r2SCAN ΔSCF on r2SCAN+rVV10 geometries predicts that a surface Mo atom (bonded to 10 Mo, and to Cl of the adsorbate; level with the adsorbate-free surface's top heavy atom; one of 4 alike) beside reacted SiCl2 (split into Si (on Mo) and 2 × Cl (on Mo)) on bare Mo(110) (coverage 0.89 per nm²) (remark: its lab check passed, but had no case like this; other products may be lower) has a core-level Mo 3d5/2 binding energy (from the Fermi level, calibrated to one measured line) of 227.73 eV, a core-level Mo 3d5/2 binding-energy shift (relative to the substrate's own line) of -0.16 eV, an initial-state part of the Mo 3d5/2 shift (relative to the substrate's own line) of -0.04 eV and a final-state (screening) part of the Mo 3d5/2 shift (relative to the substrate's own line) of -0.12 eV.